Computed values

When a Ga atom (bonded to 4 O at 1.84 to 1.92 Å) in low-density non-crystalline InGaZnO₄ (mass density 5.24 g/cm³) (defect-free, melt-quenched sample 6) is calculated with HSE06 on r2SCAN geometries (remark: such values missed their lab check; a learned potential made the glass), the ⁷¹Ga quadrupolar coupling constant C_Q is 16.1 MHz.